- orthorhombic silicon diphosphide (space group Pnma, No. 62): r2SCAN+rVV10 √⟨u_a²⟩ of Si at 298 K 0.101 Å, root mean square displacement (RMSD) of Si along the crystallographic b axis at 298 K 0.084 Å, rms thermal displacement of Si atoms parallel to c at 298 K 0.112 Å, √⟨u_a²⟩ of P at 298 K 0.107 Å, root mean square displacement (RMSD) of P along the crystallographic b axis at 298 K 0.091 Å, rms thermal displacement of P atoms parallel to c at 298 K 0.111 Å